{"formula": "titanium disilicide", "sg": "Fddd", "case": "V impurity, chemical potentials bounded by the elemental phases or spontaneous vacancy formation, competing compounds not considered", "xc": "optB86b-vdW on r2SCAN geometries", "remark": "not checked against measurements", "equilibrium activation energy for diffusion by the interstitial mechanism, relative to its most stable site (Ti-rich limit) [eV]": 2.78, "equilibrium activation energy for diffusion by the interstitial mechanism, relative to its most stable site (Si-rich limit) [eV]": 4.43}
{"formula": "dinickel silicide", "sg": "Pnma", "case": "Li impurity, chemical potentials bounded by the elemental phases or spontaneous vacancy formation, competing compounds not considered", "xc": "optB86b-vdW on r2SCAN geometries", "remark": "not checked against measurements", "equilibrium activation energy for diffusion by the interstitial mechanism, relative to its most stable site (Ni-rich limit) [eV]": 3.93, "equilibrium activation energy for diffusion by the interstitial mechanism, relative to its most stable site (Si-rich limit) [eV]": 3.62}
{"formula": "tantalum carbide", "sg": "Fm-3m", "case": "Na impurity, chemical potentials bounded by the elemental phases or spontaneous vacancy formation, competing compounds not considered", "xc": "PBEsol on r2SCAN geometries", "remark": "not checked against measurements", "equilibrium activation energy for diffusion by the interstitial mechanism, relative to its most stable site (Ta-rich limit) [eV]": 9.71, "equilibrium activation energy for diffusion by the interstitial mechanism, relative to its most stable site (C-rich limit) [eV]": 10.14}